monoclinic La2YGe2 (C2/m) by r²SCAN => V/N 28.4 Å³/atom
monoclinic BaCa5Te6 (C2/m) by r2SCAN+rVV10 shifted to the HSE06 gap => long-wavelength refractive index 2.41, ε∞ 5.83, RI at 589 nm 2.60, Δn (long-wavelength limit) 0.002, birefringence Δn at 589 nm 0.003, energy at which direct absorption first reaches 1 per micrometre 3.14 eV
orthorhombic Sr2Cu3 (Cmcm) by r²SCAN => ε2 at 0.5 eV excluding the intraband (Drude) term 51, ε2 at 0.75 eV excluding the intraband (Drude) term 33, ε2 at 1 eV excluding the intraband (Drude) term 27, ε2 at 1.25 eV excluding the intraband (Drude) term 19, ε2 at 1.5 eV excluding the intraband (Drude) term 13, ε2 at 2 eV excluding the intraband (Drude) term 11
triclinic ScIn2F6 (P-1) by r²SCAN => L* 67, CIE 1976 a* coordinate -6, CIE 1976 b* coordinate 15, CIE 1976 a,b chroma 16
tetragonal ScTiGa2 (P4/mmm) by r²SCAN => mean net atomic charge of Sc from Bader analysis 1.25 e, mean net atomic charge of Ti from Bader analysis 0.99 e, mean net atomic charge of Ga from Bader analysis -1.12 e
BaPtAs (I41md) by r2SCAN+rVV10 => product of resistivity and electron mean free path along the least favourable axis 37.3 ×10⁻¹⁶ Ω m²
orthorhombic RbLiBaF4 (Cmcm) by r²SCAN => energy above the convex hull 22 meV/atom, atomization energy per atom 4.63 eV/atom, density 4.62 g/cc
tetragonal Y2PtN2 (I4/mmm) by r²SCAN => volume-normalized absorption cross section of a small nanosphere in water (400–700 nm) 24 μm²/μm³, volume-normalized absorption cross section of a small nanosphere in water (700–1350 nm) 5.0 μm²/μm³
monoclinic Mn2Au5 (C2/m) by r²SCAN => principal component of the electric field gradient at the manganese site -1.06 ×10²¹ V/m², EFG asymmetry parameter η at the Mn site 0.59, Mn quadrupolar coupling constant CQ (absolute value) 8.46 MHz, max. NQR freq. (Mn) 2.40 MHz
hexagonal Sr2Sn3O8 (P63mc) by r²SCAN => energy spacing of the two uppermost valence bands 0.00 eV
tetragonal ScMnRuSi2 (I-4m2) by r²SCAN => Si–Si nearest-neighbor distance 2.34 Å, distance between the nearest manganese and silicon atoms 2.38 Å, distance between the nearest ruthenium and silicon atoms 2.38 Å, distance between the nearest scandium and silicon atoms 2.98 Å
orthorhombic CoSbTe (Pmn21) by HSE => theoretical Eg (with SOC) 0.00 eV